Computed values

amorphous 1:2:1 indium-gallium-zinc oxide, O atom (bonded to 1 In and 2 Ga; 3.91 Å from the defect) at an O vacancy holding two H (charge +2; as one H on metal and a hydroxyl; the missing O was bonded to 1 Ga and 3 Zn; nearest metals Zn at 1.8 Å, Zn at 1.9 Å, Zn at 2.1 Å, Ga at 2.4 Å and In at 3.4 Å); LAK on r2SCAN geometries (remark: such values missed their lab check; a learned potential made the glass); quadrupole coupling C_Q of ¹⁷O 4.20 MHz
amorphous InGaZnO4 generated with a cooling rate of 270 K/ps, O atom (bonded to 2 In and 2 Zn; 2.85 Å from the defect) at an O vacancy (charge +2; the missing O was bonded to 1 In, 1 Ga and 2 Zn; nearest metals In at 2.2 Å, Ga at 2.4 Å, Zn at 2.4 Å, Zn at 2.5 Å and In at 3.6 Å); r2SCAN meta-GGA (remark: such values missed their lab check; a learned potential made the glass); quadrupole coupling C_Q of ¹⁷O -2.00 MHz; field-gradient asymmetry η 0.52
amorphous In-Ga-Zn oxide (In:Ga:Zn = 1:3:2), O atom (bonded to 1 Ga and 2 Zn at 1.82 to 2.06 Å), defect-free, quenched sample 1; r2SCAN with semicore states (remark: such values missed their lab check; a learned potential made the glass); quadrupole coupling C_Q of ¹⁷O 5.63 MHz
In-Zn-O in the amorphous phase (In:Zn at. ratio 1:3), O atom (bonded to 1 In and 3 Zn at 1.97 to 2.22 Å), undefected host, quenched structure no. 1; LAK on r2SCAN geometries (remark: such values missed their lab check; a learned potential made the glass); quadrupole coupling C_Q of ¹⁷O 2.41 MHz
a-In2O3, O atom (bonded to 5 In at 2.10 to 2.64 Å), undefected host, quenched structure no. 2; r2SCAN meta-GGA (remark: such values missed their lab check; a learned potential made the glass); quadrupole coupling C_Q of ¹⁷O 1.78 MHz; field-gradient asymmetry η 0.82
In-Ga-O in the amorphous phase (In:Ga at. ratio 3:1), O atom (bonded to 4 In; 3.55 Å from the defect) at an O vacancy (charge +2; the missing O was bonded to 3 In; nearest metals In at 2.3 Å, In at 2.5 Å, In at 2.6 Å, In at 2.6 Å and Ga at 3.5 Å); LAK on r2SCAN geometries (remark: such values missed their lab check; a learned potential made the glass); quadrupole coupling C_Q of ¹⁷O 2.61 MHz
amorphous Ga-Zn oxide (Ga:Zn = 1:5), O atom (bonded to 4 Zn; 3.74 Å from the defect) at an O vacancy (charge +2; the missing O was bonded to 4 Zn; nearest metals Zn at 2.4 Å, Zn at 2.5 Å, Zn at 2.5 Å, Zn at 2.7 Å and Zn at 3.6 Å); r2SCAN meta-GGA (remark: such values missed their lab check; a learned potential made the glass); quadrupole coupling C_Q of ¹⁷O 2.80 MHz; field-gradient asymmetry η 0.67
amorphous Ga-Zn oxide (Ga:Zn = 1:2), O atom (bonded to 3 Zn; 2.51 Å from the defect) at an O vacancy (charge +2; the missing O was bonded to 1 Ga and 3 Zn; nearest metals Ga at 2.1 Å, Zn at 2.2 Å, Zn at 2.4 Å, Zn at 3.1 Å and Zn at 3.1 Å); HSE06 on r2SCAN geometries (remark: such values missed their lab check; a learned potential made the glass); quadrupole coupling C_Q of ¹⁷O 4.79 MHz
In-Zn-O in the amorphous phase (In:Zn at. ratio 5:1), O atom (bonded to 3 In and 1 Zn; 3.29 Å from the defect) at an O vacancy (charge +2; the missing O was bonded to 2 In and 1 Zn; nearest metals In at 1.9 Å, Zn at 2.0 Å, In at 2.2 Å, In at 3.0 Å and In at 3.2 Å); LAK on r2SCAN geometries (remark: such values missed their lab check; a learned potential made the glass; the structure isn't a minimum in HSE06); quadrupole coupling C_Q of ¹⁷O 2.37 MHz
Ga-Zn-O in the amorphous phase (Ga:Zn at. ratio 2:1), O atom (bonded to 2 Ga and 1 Zn; 2.62 Å from the defect) at an O vacancy holding one H (charge +1; as H on metal; the missing O was bonded to 2 Ga and 1 Zn; nearest metals Ga at 1.8 Å, Zn at 2.2 Å, Ga at 2.8 Å, Ga at 3.1 Å and Ga at 3.3 Å); r2SCAN meta-GGA (remark: such values missed their lab check; a learned potential made the glass); quadrupole coupling C_Q of ¹⁷O 4.64 MHz; field-gradient asymmetry η 0.74
amorphous In-Ga-Zn oxide (In:Ga:Zn = 5:1:6), O atom (bonded to 2 In and 2 Zn; 3.07 Å from the defect) at an O vacancy holding one H (charge -1; as H on metal; the missing O was bonded to 2 In and 2 Zn; nearest metals In at 1.6 Å, In at 1.9 Å, In at 2.5 Å, Zn at 2.5 Å and Zn at 2.8 Å); LAK on r2SCAN geometries (remark: such values missed their lab check; a learned potential made the glass; it may ionize in a larger cell; metals trap two of the electrons, and in HSE06 such forms are almost never as stable as charge +1; includes a lasting rearrangement of the glass; the sign means little, as η is near 1); quadrupole coupling C_Q of ¹⁷O 2.55 MHz
amorphous 3:1:2 indium-gallium-zinc oxide, O atom (bonded to 3 In; 2.88 Å from the defect) at an O vacancy (charge 0; the missing O was bonded to 2 In, 1 Ga and 1 Zn; nearest metals Ga at 1.5 Å, In at 1.9 Å, Zn at 2.0 Å, In at 2.6 Å and Ga at 3.0 Å); LAK on r2SCAN geometries (remark: such values missed their lab check; a learned potential made the glass); quadrupole coupling C_Q of ¹⁷O 3.23 MHz
amorphous 1:3:6 indium-gallium-zinc oxide, O atom (bonded to 1 Ga and 2 Zn; 2.88 Å from the defect) at interstitial H (charge +1; as a hydroxyl; nearest metals Ga at 2.4 Å, Zn at 2.4 Å, Zn at 2.6 Å, Ga at 3.2 Å and Zn at 3.4 Å); HSE06 on r2SCAN geometries (remark: such values missed their lab check; a learned potential made the glass); quadrupole coupling C_Q of ¹⁷O 5.01 MHz
amorphous In-Ga-Zn oxide (In:Ga:Zn = 2:3:1), O atom (bonded to 1 In and 2 Ga at 1.79 to 2.11 Å), defect-free, quenched sample 2; LAK on r2SCAN geometries (remark: such values missed their lab check; a learned potential made the glass; the sign means little, as η is near 1); quadrupole coupling C_Q of ¹⁷O -4.33 MHz
amorphous 3:1:1 indium-gallium-zinc oxide, O atom (bonded to 3 In and 1 Zn; to 2 In and 1 Zn without the defect; 4.00 Å from the defect) at an O vacancy holding one H (charge -1; as H on metal; the missing O was bonded to 3 In and 1 Ga; nearest metals Ga at 1.7 Å, In at 2.4 Å, In at 2.6 Å, In at 2.9 Å and In at 3.4 Å); HSE06 on r2SCAN geometries (remark: such values missed their lab check; a learned potential made the glass; it may ionize in a larger cell; metals trap two of the electrons, and in HSE06 such forms are almost never as stable as charge +1; includes a lasting rearrangement of the glass); quadrupole coupling C_Q of ¹⁷O 2.64 MHz
amorphous 4:2:3 indium-gallium-zinc oxide, O atom (bonded to 2 In and 2 Zn; 3.31 Å from the defect) at an O vacancy (charge +2; the missing O was bonded to 2 In, 1 Ga and 1 Zn; nearest metals Zn at 2.0 Å, In at 2.3 Å, In at 2.4 Å, Ga at 2.5 Å and Ga at 2.7 Å); HSE06 on r2SCAN geometries (remark: such values missed their lab check; a learned potential made the glass); quadrupole coupling C_Q of ¹⁷O 3.93 MHz
amorphous 1:1:2 indium-gallium-zinc oxide, O atom (bonded to 2 In, 1 Ga and 1 Zn; 2.96 Å from the defect) at an O vacancy holding one H (charge +1; as H on metal; the missing O was bonded to 1 Ga and 2 Zn; nearest metals Zn at 1.7 Å, Zn at 1.8 Å, Ga at 2.6 Å, Zn at 3.1 Å and Ga at 3.2 Å); r2SCAN meta-GGA (remark: such values missed their lab check; a learned potential made the glass); quadrupole coupling C_Q of ¹⁷O 4.38 MHz; field-gradient asymmetry η 0.39
amorphous 10:1:1 indium-gallium-zinc oxide, O atom (bonded to 2 In, 1 Ga and 1 Zn; 2.59 Å from the defect) at interstitial H (charge -1; as H on metal; nearest metals In at 1.9 Å, In at 2.0 Å, Ga at 2.8 Å, Ga at 3.0 Å and In at 3.1 Å); LAK on r2SCAN geometries (remark: such values missed their lab check; a learned potential made the glass; usually not the lowest form at this charge); quadrupole coupling C_Q of ¹⁷O 3.19 MHz
amorphous 1:1:4 indium-gallium-zinc oxide, O atom (bonded to 1 In and 3 Zn; 3.99 Å from the defect) at an O vacancy (charge +2; the missing O was bonded to 1 In, 1 Ga and 1 Zn; nearest metals Ga at 1.9 Å, In at 2.1 Å, Zn at 2.3 Å, Zn at 3.2 Å and Zn at 3.3 Å); HSE06 on r2SCAN geometries (remark: such values missed their lab check; a learned potential made the glass; includes a lasting rearrangement of the glass); quadrupole coupling C_Q of ¹⁷O 3.20 MHz
In-Zn-O in the amorphous phase (In:Zn at. ratio 1:5), O atom (bonded to 4 Zn; 3.48 Å from the defect) at an O vacancy holding one H (charge +1; as H on metal; the missing O was bonded to 4 Zn; nearest metals Zn at 1.9 Å, Zn at 2.0 Å, Zn at 2.0 Å, Zn at 2.8 Å and Zn at 3.1 Å); HSE06 on r2SCAN geometries (remark: such values missed their lab check; a learned potential made the glass); quadrupole coupling C_Q of ¹⁷O 1.37 MHz
amorphous 2:1:1 indium-gallium-zinc oxide, O atom (bonded to 2 In and 1 Zn; 3.31 Å from the defect) at interstitial H (charge +1; as a hydroxyl; nearest metals In at 2.6 Å, In at 2.7 Å, In at 2.7 Å, Zn at 2.8 Å and Ga at 3.2 Å); LAK on r2SCAN geometries (remark: such values missed their lab check; a learned potential made the glass); quadrupole coupling C_Q of ¹⁷O 4.04 MHz
In-Zn-O in the amorphous phase (In:Zn at. ratio 1:2), O atom (bonded to 1 In and 3 Zn at 1.91 to 2.12 Å), undefected host, quenched structure no. 1; r2SCAN meta-GGA (remark: such values missed their lab check; a learned potential made the glass); quadrupole coupling C_Q of ¹⁷O 2.83 MHz; field-gradient asymmetry η 0.09
In-Ga-O in the amorphous phase (In:Ga at. ratio 1:5), O atom (bonded to 1 In and 2 Ga at 1.83 to 2.16 Å), undefected host, quenched structure no. 1; r2SCAN meta-GGA (remark: such values missed their lab check; a learned potential made the glass); quadrupole coupling C_Q of ¹⁷O 4.59 MHz; field-gradient asymmetry η 0.87
In-Zn-O in the amorphous phase (In:Zn at. ratio 1:1), O atom (bonded to 3 In and 1 Zn; 3.41 Å from the defect) at an O vacancy (charge 0; the missing O was bonded to 4 In; nearest metals In at 1.7 Å, In at 2.2 Å, In at 2.3 Å, In at 2.6 Å and Zn at 3.1 Å); HSE06 on r2SCAN geometries (remark: such values missed their lab check; a learned potential made the glass; includes a lasting rearrangement of the glass); quadrupole coupling C_Q of ¹⁷O 3.06 MHz